Computed values

With PBE0, we obtain for Hf2Sn2TeS3Se4 [P1] (remark: doubtful: it includes the strain energy of another functional's geometry) an energy of mixing from HfSnS2Se2 and HfSnTe2Se2 in the C2 structure of 3.985 meV/atom.